tetragonal Ta2Pd9Au in P4/mmm by r²SCAN → lattice constant a 3.948 Å, lattice constant c 11.87 Å
La2TaN3O in Immm, neutral Ta interstitial, 35-atom cell, from the pure elements by PBEsol → formation energy 3.13 eV
γ-LiFeO2 in I41/amd, (001)-oriented surface, t_film = 8.1 Å by r²SCAN → magnetic moment 1.23 μB/atom
D019 MoIr3, Ir-site Zr, x_Zr = 8.33% by mBEEF → density of states within about 0.4 eV of the Fermi level 0.659 states/eV per atom
Hf3PTe3 in P21/m, neutral Te vacancy (3-fold site), 28-atom cell by r²SCAN → density of states within about 0.4 eV of the Fermi level 0.399 states/eV per atom
CoCu2Al4 in C2/m, (001) surface, 8.0 Å film by r²SCAN → surface energy 1.09 J/m2
rhombohedral Pd2Ni2Zn3 in R-3m, (10-11)-oriented surface, t_film = 7.0 Å by HSE06 → computed band gap 0.00 eV
trigonal ordered Mg0.5Hg0.25Zn0.25Te in P3m1, (11-20)-oriented surface, t_film = 6.7 Å by AM05 → electron affinity 3.17 eV
orthorhombic HfZr5AlSb2 in Amm2 by r²SCAN → volume 22.1 Å³/atom
rhombohedral Ru5Ni in R32, (10-10)-oriented surface, t_film = 6.6 Å by BEEF-vdW (remark: doubtful: it includes the strain energy of another functional's geometry) → surface energy 3.09 J/m2
tetragonal ordered Sn0.4Ge0.6 in I41, neutral Ge on the Sn site, in the tin-rich limit, using a cell of 30 atoms by r²SCAN → formation energy -0.07 eV
trigonal ScPdSi in P31m, Sc-site Ta, sublattice concentration 1/9 by HSE03 → density of states within about 0.4 eV of the Fermi level 0.409 states/eV per atom
trigonal Co5Ni3Ag2 in P3m1 by optB86b-vdW (remark: doubtful: it includes the strain energy of another functional's geometry) → formation energy 0.21 eV/atom
monoclinic ZrVSe4 in P2/m by LDA → density of states within about 0.2 eV of the Fermi level 0.638 states/eV per atom, spin polarisation near the Fermi level 71.34 %, largest spin moment on one atom 1.112 μB
trigonal Sc3Zn2Ga in P-3m1, (11-20)-oriented surface, t_film = 7.0 Å by BEEF-vdW (remark: doubtful: it includes the strain energy of another functional's geometry) → surface energy 1.29 J/m2
scheelite-type ScVO4, neutral Sc vacancy, 24-site supercell, all Δμ = 0 relative to the elemental phases by r2SCAN+D3(BJ) → formation energy 15.01 eV